Computed values

α-Al2O3 in R-3c, Re substituting for Al, +1 charge state with 3 unpaired e⁻ | r2SCAN | Re displacement from the ideal lattice site: 0.03 Å